DFT results

Y₄GaPSe₂ in P2/m / r2SCAN / elastic stiffness C11 133 GPa / elastic stiffness C12 40.1 GPa / elastic stiffness C13 45.9 GPa / elastic stiffness C22 133 GPa / elastic stiffness C23 51.9 GPa / elastic stiffness C33 125 GPa
TeSe₂ in R-3m / r²SCAN+rVV10 (remark: elastically unstable) / elastic stiffness C11 74.3 GPa / elastic stiffness C12 19.1 GPa / elastic stiffness C13 5.0 GPa / elastic stiffness C33 30.6 GPa / elastic stiffness C44 -4.4 GPa / elastic stiffness C14 0.9 GPa
ZnGa₃Al in P-1 / r2SCAN / elastic stiffness C11 93.8 GPa / elastic stiffness C12 49.8 GPa / elastic stiffness C13 50.0 GPa / elastic stiffness C22 108 GPa / elastic stiffness C23 57.0 GPa / elastic stiffness C33 94.5 GPa
ScPd₅Zn₂ in I4/mmm / r2SCAN / elastic stiffness C11 227 GPa / elastic stiffness C12 114 GPa / elastic stiffness C13 138 GPa / elastic stiffness C33 197 GPa / elastic stiffness C44 79.4 GPa / elastic stiffness C66 71.5 GPa
La₄ScAg₃ in Pmmm / r2SCAN / elastic stiffness C44 8.1 GPa / elastic stiffness C55 21.9 GPa / elastic stiffness C66 26.1 GPa
Ti₃Si₄ in Cmcm / r2SCAN / elastic stiffness C11 246 GPa / elastic stiffness C12 91.0 GPa / elastic stiffness C13 98.4 GPa / elastic stiffness C22 278 GPa / elastic stiffness C23 74.0 GPa / elastic stiffness C33 231 GPa
Ba₃Pb₂(BO₃)₃Cl in C222₁ / r2SCAN / elastic stiffness C11 90.6 GPa / elastic stiffness C12 32.9 GPa / elastic stiffness C13 45.9 GPa / elastic stiffness C22 72.2 GPa / elastic stiffness C23 45.3 GPa / elastic stiffness C33 85.7 GPa
Gd₂Cl₃ (gadolinium sesquichloride) in C2/m / r²SCAN+rVV10 / elastic stiffness C44 16.4 GPa / elastic stiffness C55 18.6 GPa / elastic stiffness C66 22.5 GPa / elastic stiffness C15 5.9 GPa / elastic stiffness C25 4.8 GPa / elastic stiffness C35 9.7 GPa
Hf₂TiPd₄As₄ in Pm / r2SCAN / elastic stiffness C44 56.8 GPa / elastic stiffness C55 52.9 GPa / elastic stiffness C66 69.6 GPa / elastic stiffness C15 3.2 GPa / elastic stiffness C25 -0.8 GPa / elastic stiffness C35 5.4 GPa
Ni₂FeV₃(PO₄)₆ in P1 / r²SCAN+U / elastic stiffness C44 63.1 GPa / elastic stiffness C55 58.4 GPa / elastic stiffness C66 63.0 GPa / elastic stiffness C14 5.9 GPa / elastic stiffness C15 -0.8 GPa / elastic stiffness C16 -4.0 GPa
Cu5Au5Al2 in C2/m / r2SCAN / elastic stiffness C11 181 GPa / elastic stiffness C12 141 GPa / elastic stiffness C13 130 GPa / elastic stiffness C22 167 GPa / elastic stiffness C23 140 GPa / elastic stiffness C33 177 GPa
BaMg2Ga4 in Immm / r2SCAN / elastic stiffness C11 107 GPa / elastic stiffness C12 12.0 GPa / elastic stiffness C13 26.0 GPa / elastic stiffness C22 82.0 GPa / elastic stiffness C23 25.7 GPa / elastic stiffness C33 102 GPa